Simulation summary

Q: What does r2SCAN meta-GGA give for Gd5Sn3O in I4/mcm, #140?
A: The formation energy is -1.4 eV per atom.

Task: estimate the r2SCAN meta-GGA result for Y2ScAgN in P4/mmm, #123.
Answer: formation energy -0.9 eV per atom